First-principles data

We ran rev-vdW-DF2 on SiH2CH3 adsorbed on Ni/Si-terminated NiSi(111) precovered with 0.6 iPr-dad per nm² (1.54 nm² cell, iPr-dad: 1,4-diisopropyl-1,4-diazabutadiene) (remark: this method missed its lab check on clean surfaces) and found that its formation energy (against CH4(g), SiH4(g) and H2(g)) is -0.75 eV.
When Ba-doped polar orthorhombic Hf0.5Zr0.5O2 (Pca2₁) with Ba on 3.12% of cation sites and charge-compensating vacancies on 1.56% of O sites (in-plane cell vectors of the polar phase's (001) plane scaled by -3% biaxial strain, own orientation of lowest energy, one special quasi-random Zr16Hf15BaO63 cell) is calculated with r2SCAN+rVV10, the effective coordination number of O is 3.3 and the mean bond length of O is 2.128 Å.
We ran r2SCAN on polar orthorhombic (Pca21) HfO2 with Al on 6.25% of the cation sites and W on 3.12% of the cation sites (stress-free, one quasi-random Hf29Al2WO64 cell) (remark: not checked against measurements; uncertain, as one strain is very soft) and found that its Hill bulk modulus is 163 GPa and its Hill shear modulus is 100 GPa.
When the band of the C-H stretch of CH3 bonded to N (the lower in wavenumber of 2 such; one mode per cell) at the reacting site after the step La-O-H* + Hf(NMe2)4 → La-O-Hf(NMe2)3* + HNMe2 (earlier: LaCp3 binds at O-H and loses Cp as CpH, then H2O replaces the grafted group's Cp with OH, releasing CpH (twice)) on α-cristobalite SiO2(101) with 4.9 single silanols per nm² (1.6 nm² cell) is calculated with r2SCAN+rVV10 (remark: other bonds also changed, which the equation doesn't show; the product may have lower forms), the mean length of the stretching bonds is 1.108 Å and the Cartesian force constant between the bond's two atoms (along the bond) is 25.8 eV/Å².
We ran transition-state theory on HSE06-D3(BJ)//r2SCAN+rVV10 on the reaction P(SiH3)3(g) + Cl* → P(SiH3)2* + SiH3Cl(g) (exchange with a surface group; the two bonds swap partners) at a surface Ge atom on Cl-terminated Ge(001)-(2×1) (2.56 nm² supercell) (remark: not checked against measurements) and found that its log10 of the rate of crossing the barrier in s⁻¹ (from the gas at 1 Torr, per free site, 300 °C) is -2.1, its log10 of the rate of crossing the barrier in s⁻¹ (from the gas at 1 Torr, per free site, 400 °C) is -2.0, its log10 of the rate of crossing the barrier in s⁻¹ (from the gas at 1 Torr, per free site, 500 °C) is -1.9, its log10 of the rate constant of crossing the barrier in s⁻¹ (from the adsorbed state, 300 °C) is 6.4, its log10 of the rate constant of crossing the barrier in s⁻¹ (from the adsorbed state, 400 °C) is 7.0 and its log10 of the rate constant of crossing the barrier in s⁻¹ (from the adsorbed state, 500 °C) is 7.5.
We ran DD-PBE0 on HSE06 geometries on a Mg(Al)-Hf(Al) pair in α-Al2O3 (charge +1, spin 1/2, about C1 symmetry, nucleus: Hf with 6 O at 1.97 to 2.14 Å, part of the defect, 4.34 Å from the atom with the most spin) (remark: the isotropic part lacks core polarization) and found that its isotropic ¹⁷⁷Hf hyperfine coupling a is 0.15 MHz and its axial ¹⁷⁷Hf hyperfine coupling b (A∥ = a + 2b) is 0.20 MHz.
We ran r2SCAN on an O atom (bonded to 2 In and 1 Zn; to 2 In and 2 Zn without the defect; 2.19 Å from the defect) at an O vacancy (charge +2; the missing O was bonded to 2 In and 2 Zn; nearest metals In at 2.4 Å, In at 2.5 Å, Zn at 2.5 Å, Zn at 2.9 Å and Zn at 2.9 Å) in amorphous In-Zn-O with In:Zn = 1:3 (remark: such values missed their lab check; a learned potential made the glass) and found that its quadrupole coupling C_Q of ¹⁷O is 4.85 MHz and its field-gradient asymmetry η is 0.19.
When an extra Ni atom in organosilicate glass (SiCOH) with CH2 as a quarter of its bridges (charge 0, mean over cells' lowest sites) is calculated with r2SCAN (remark: this method missed its lab check; the glass is a bond-switching model), the distance from Ni to its nearest atom is 1.59 Å.
When the band of the C-O stretch of CO bonded to Mo (the highest in wavenumber of 3 such; one mode per cell) at the reacting site after the step Mo(CO)6 → Mo(CO)5* + CO* on bare tungsten (110) substrate (1.1 nm² surface cell) is calculated with r2SCAN+rVV10 (remark: the product may have lower forms), the mean length of the stretching bonds is 1.142 Å and the Cartesian force constant between the bond's two atoms (along the bond) is 105.4 eV/Å².
When C interstitial near SiO2 on polar-face 4H-SiC (4.5 Å from the C-face 4H-SiC (000-1) interface (interface 2) into the amorphous SiO2, (1 O + 1 Si) bonded at q = +2, (1 O + 2 Si) bonded at q = -2) is calculated with HSE06 (remark: one site in one model; includes a wider rearrangement of the stack; its rebonding leaves an atom further out short of a bond; involves a charge that breaks a bond of the interface's own; not converged with the cell's size; this method missed its lab check), the effective correlation energy U (charge 0) is 2.61 eV and the effective correlation energy U (charge -1) is 0.73 eV.
When a bilayer of GaSe-type In2SSe (S-In-In-Se from the bottom) on GaSe-type In2SSe (Se-In-In-S from the bottom) midway between AbbA BaaB and AbbA CbbC stacking (site order: bottom to top, uppercase = anion) is calculated with LDA (remark: not checked against measurements), the energy relative to AbbA BaaB stacking is 21.62 meV per unit cell and the interlayer spacing between the facing atomic planes is 2.928 Å.
When SiIOH* → OH* + SiI* on the Mo/Si-terminated tetragonal MoSi2(110) surface is calculated with harmonic transition-state theory on optB88-vdW//rev-vdW-DF2 (remark: the same calculation in rev-vdW-DF2 missed its lab check on barriers), the log10 of the forward rate constant in s⁻¹ (200 °C) is 2.6, the log10 of the forward rate constant in s⁻¹ (300 °C) is 4.3, the log10 of the forward rate constant in s⁻¹ (400 °C) is 5.5 and the log10 of the backward rate constant in s⁻¹ (300 °C, per site at unit coverages) is 6.7.